With DFT-r2SCAN, we obtain for Ag4(SO4)Te (100) (P213) a valence band maximum below the vacuum level of 6.20 eV. Calculations on Al2TeSe4 (I4/m) with DFT-HSE06 yield a calculated smallest direct band-gap energy Eg,dir of 2.68 eV, a bandgap calculated with spin–orbit coupling (SOC) of 2.18 eV, a D_calc of 4.38 g/cm³ and a ΔE vs. competing phases of 9 meV atom⁻¹. Calculations on Mg2ZnTe3 (Cc) (temperature: 300, mass of: Mg, mass: 65.4) with Boltzmann equation in r2SCAN, with Mg's mass set to 65.4 yield a four-phonon contribution to the total scattering rate of heat-carrying phonons at 300 K with one element's mass modified (BTE, r2SCAN) of 18.6 %, a phonon mean free path at 50% cumulative lattice thermal conductivity at 300 K (BTE, r2SCAN, one element's mass changed) of 246.8 nm, an a-axis lattice thermal conductivity κ_lat at 300 K with mass substitution on one element (r2SCAN, phonon BTE) of 10.42 W m⁻¹ K⁻¹, a r2SCAN lattice thermal conductivity κ_lat in the b direction at 300 K from the Boltzmann transport equation with one element's mass altered of 9.54 W m⁻¹ K⁻¹ and a r²SCAN Boltzmann transport lattice thermal conductivity κ_lat along c at 300 K with an artificial mass for one element of 10.27 W m⁻¹ K⁻¹. With DFT-r2SCAN, we obtain for DyRh2Si2 (P4/nmm) an absorption length at 30.4 nm (TDDFT) of 14.3 nm, an absorption length at 58.4 nm (TDDFT) of 13.6 nm, a TD-DFT reflectivity R at λ = 30.4 nm of 1.82 % and a TD-DFT reflectivity R at λ = 58.4 nm of 10.6 %. With DFT-r2SCAN, we obtain for Cu5Ag2 (I4/mmm) a volume of 13.1 Å³ per atom. Calculations on A15 Mo3Al (Pm-3n) with DFT-r2SCAN yield a D_calc of 8.64 g/cm³, a ΔE vs. competing phases of -131 meV atom⁻¹, an E_coh of 5.37 eV atom⁻¹ and a N(EF) of 0.43 per eV per atom. When it is measured, the density is 8.2 g/cm³. With DFT-r2SCAN, we obtain for Mg3Hg2Se5 (I-4m2) an electron band mass of 0.17 m₀. With strained cells' levels (r2SCAN, without spin-orbit coupling), we obtain for GaAlSb2 (I-42d) a CBM deformation potential E_def of 3.1 eV. With DFT-r2SCAN, we obtain for TlBH4 (210) (F-43m) a surface energy of 0.09 J m-2. Calculations on HfTa2N (P4/nmm) with the Boltzmann equation for a metal (r2SCAN, scaled by Ziman's formula, with PBEsol's spin-orbit correction) yield an electrical resistivity due to phonon scattering at 77 K in the Ziman approximation, using r2SCAN with any correction for spin-orbit interaction of 6.62 uOhm cm. With derived from AMSET without the carriers' screening of phonons (r2SCAN's bands fitted to HSE06's, with spin-orbit coupling), and from the phonons' Boltzmann equation (r2SCAN), we obtain for Cu2MgSiSe3S (Cm) a ZT_max (n-type, T = 600 K, κph scaled from 300 K) of 0.144. With r2SCAN+rVV10, we obtain for BiGaS3 (P21/m) a G-modulus of 10 GPa and an elastic modulus of 27 GPa.